## In2AlSb3 (I-4m2), neutral Al vacancy, 30-atom cell, from the pure elements
DFT (PBE) results
remark: doubtful: it includes the strain energy of another functional's geometry
ΔEf: 1.9 eV

## HfZr2N3 (I4/mmm), neutral N vacancy (next to 4 Hf and 2 Zr), 30-atom cell
DFT (PBEsol) results
density of states N(E) averaged over approximately EF ± 0.4 eV: 0.332 states/eV per atom

## ordered Cd0.5Zn0.5Cl2, ultrathin sheet
HSE06 hybrid DFT results
calculated band-gap energy: 5.5 eV

## TiSiO4 (Cmmm), (100) surface, 12.6 Å film
MACE-MPA-0 (machine-learned potential) results
γ_surf: 0.6 J m-2

## AsLiSiZr (P4/nmm, tetragonal)
DFT (PBEsol) results
lattice constant a: 3.626 Å
unit-cell edge length c: 9.903 Å
crystallographic density Dx: 5.130 g/cm^3
nearest-neighbor distance averaged over all atoms: 2.602 Å
minimum distance between any two atoms: 2.540 Å

## Sr2CuO3 (Immm), (001) surface, 18.8 Å film
optB86b-vdW results
vacuum work function: 2.4 eV

## spinel O4Rh2Zn
MACE-MPA-0 (machine-learned potential) results
formation energy: -1.1 eV/atom

## gallium aluminum nitride Ga5AlN6 (P31m, trigonal), (10-10) face, 14.4 Å thick film
r2SCAN meta-GGA results
remark: doubtful: it includes the strain energy of another functional's geometry
γ_surf: 1.9 J m-2

## MnFeCo intermetallic (P3m1, trigonal)
DFT-LDA results
lattice constant a: 2.395 Å
unit-cell edge length c: 5.880 Å
crystallographic density Dx: 9.647 g/cm^3
nearest-neighbor distance averaged over all atoms: 2.370 Å
minimum distance between any two atoms: 2.357 Å

## Ge2Si (I4/mmm), sheet, 3 layers
rev-vdW-DF2 results
vacuum work function: 4.7 eV

## CdNa2O4Si (C2221, orthorhombic), substitutional germanium impurity at the silicon site, 1 out of 4
r2SCAN meta-GGA results
lattice constant a: 7.860 Å
cell parameter along the b axis: 8.233 Å
unit-cell edge length c: 7.094 Å
mean distance between the dopant and its 4 nearest neighbours: 1.764 Å
volume change per atom: 1.499 %

## magnesium zinc oxide Mg2ZnO3 (P-3m1, trigonal), substitutional copper impurity at the zinc site, 1 out of 6
HSE06 hybrid DFT results
calculated largest eigenvalue gap in the neighborhood of the Fermi level: 3.260 eV
calculated highest occupied to lowest unoccupied eigenvalue gap: 3.260 eV
total spin magnetic moment of the cell: 1 μ_B
maximum atom-resolved spin moment: 0.759 μ_B